DFT results

| Formula | Symmetry | Functional | Result |
|---|---|---|---|
| RbCa2Mo2O8(OH)·H2O | No. 8 | G0W0 with the Bethe-Salpeter equation (from r2SCAN) | theoretical optical band gap (G0W0-BSE) 5.00 eV; lowest direct exciton energy (G0W0+BSE) 5.09 eV; theoretical excitonic binding energy entering the optical bandgap 2.72 eV |
| Cr2Ni5O8 | No. 71 | r2SCAN+U | E_f -1.56 eV/atom |